First-principles data

O dangling bond (backed by one Si) with added H near the interface of amorphous SiO2 on monolayer MoS2, within non-crystalline SiO2, 2.4 Å from interface no. 2 / HISS (remark: one site in one model; a lower structure may be missing; the same calculation in HSE06 missed its lab check) / dissociation energy for release of a free H atom, defect charge q = 0 in both initial and final states: 5.46 eV / energy to remove the bound H as a free atom, with E_F at the VBM of monolayer MoS2: 5.46 eV / binding energy (positive if bound) relative to a free H atom, Fermi level at mid-gap of monolayer MoS2: 5.16 eV / binding energy (positive if bound) relative to a free H atom, Fermi level at the CBM of monolayer MoS2: 4.09 eV
V_Ga + H near the SiO2/GaN interface (polar faces), in the GaN, 3.3 Å away from interface 1 with SiO2, gallium face (0001) / HISS (remark: one site in one model; not checked against measurements) / dissociation energy for release of a free H atom, defect charge q = 0 in both initial and final states: 4.88 eV / dissociation energy for release of a free H atom, defect charge q = -1 in both initial and final states: 4.85 eV / dissociation energy for release of a free H atom, defect charge q = -2 in both initial and final states: 5.06 eV / energy released on binding a free H atom with the Fermi level in the middle of the GaN band gap: 4.96 eV / E_b vs. free H atom (E_F = E_c of GaN, > 0 if bound): 3.69 eV